Calculated properties

At the LAK on r²SCAN geometries level, an In atom (bonded to 5 O at 2.08 to 2.31 Å) in InGaZnO4 in a low-density amorphous state at 4.75 g/cm³ (pristine, quenched model 1) (remark: such values missed their lab check, which had only other elements; a learned potential made the glass) shows a ¹¹⁵In NQCC (C_Q) of -178 MHz.
According to r2SCAN, an In atom (bonded to 6 O; 3.06 Å from the defect) at interstitial H (charge -1; as H on metal; nearest metals Zn at 1.7 Å, In at 1.8 Å, In at 3.1 Å, Zn at 3.1 Å and In at 3.3 Å) in amorphous InZnO_x (In/Zn = 1/1) (remark: such values missed their lab check, which had only other elements; a learned potential made the glass; usually not the lowest form at this charge; includes a lasting rearrangement of the glass) has a ¹¹⁵In NQCC (C_Q) of 188 MHz and a quadrupolar asymmetry of 0.49.
At the r²SCAN with semicore states level, an In atom (bonded to 5 O at 2.11 to 2.25 Å) in amorphous In-Ga-Zn oxide (In:Ga:Zn = 2:2:1) (defect-free, quenched sample 6) (remark: such values missed their lab check, which had only other elements; a learned potential made the glass) shows a ¹¹⁵In NQCC (C_Q) of -184 MHz.
According to LAK on r²SCAN geometries, an In atom (bonded to 5 O at 2.01 to 2.15 Å) in a-In–Ga–Zn–O with cation ratio In:Ga:Zn = 3:1:2 (pristine, quenched model 1) (remark: such values missed their lab check, which had only other elements; a learned potential made the glass) has a ¹¹⁵In NQCC (C_Q) of 130 MHz.
According to HSE06 on r²SCAN geometries, an In atom (bonded to 5 O; to 6 O without the defect; 2.62 Å from the defect) at an O vacancy (charge 0; the missing O was bonded to 2 In and 1 Ga; nearest metals Ga at 1.6 Å, In at 2.0 Å, In at 2.6 Å, In at 2.9 Å and In at 3.7 Å) in amorphous In-Ga oxide (In:Ga = 3:1) (remark: such values missed their lab check, which had only other elements; a learned potential made the glass) has a ¹¹⁵In NQCC (C_Q) of 244 MHz.
At the LAK on r²SCAN geometries level, an In atom (with a share of the trapped electrons; neighbours O at 2.08, 2.19, 2.29, 2.49 and 2.51 Å; nearest metal Ga at 2.62 Å; 2.97 Å from the defect) at interstitial H (charge -1; as a hydroxyl; nearest metals In at 2.8 Å, In at 2.8 Å, In at 2.9 Å, In at 3.0 Å and In at 3.1 Å) in a-In–Ga–Zn–O with cation ratio In:Ga:Zn = 2:1:1 (remark: such values missed their lab check, which had only other elements; a learned potential made the glass; it may ionize in a larger cell; metals trap two of the electrons, and in HSE06 such forms are almost never as stable as charge +1; includes a lasting rearrangement of the glass) shows a ¹¹⁵In NQCC (C_Q) of -394 MHz and a quadrupolar asymmetry of 0.21.
According to HSE06 on r²SCAN geometries, an In atom (bonded to 6 O; 3.60 Å from the defect) at interstitial H (charge +1; as a hydroxyl; nearest metals In at 2.4 Å, In at 2.6 Å, Ga at 2.6 Å, Ga at 2.6 Å and Zn at 2.7 Å) in a-In–Ga–Zn–O with cation ratio In:Ga:Zn = 3:2:1 (remark: such values missed their lab check, which had only other elements; a learned potential made the glass) has a ¹¹⁵In NQCC (C_Q) of 56 MHz.
At the LAK on r²SCAN geometries level, an In atom (bonded to 5 O; 3.17 Å from the defect) at interstitial H (charge -1; as a hydroxyl; nearest metals Ga at 2.5 Å, In at 2.6 Å, Ga at 2.8 Å, In at 3.2 Å and In at 3.3 Å) in amorphous InGaO_x (In/Ga = 1/1) (remark: such values missed their lab check, which had only other elements; a learned potential made the glass; metals trap two of the electrons, and in HSE06 such forms are almost never as stable as charge +1) shows a ¹¹⁵In NQCC (C_Q) of -186 MHz.